First-principles data

r2SCAN run on diffusion of the pair of substitutional Al and a vacancy on Si sites along the Σ3 (111)[1-10] symmetric tilt grain boundary in fluorite NiSi2 (remark: not checked against measurements) finished: segregation energy from the same defect in bulk NiSi2 (negative if bound) = 1.51 eV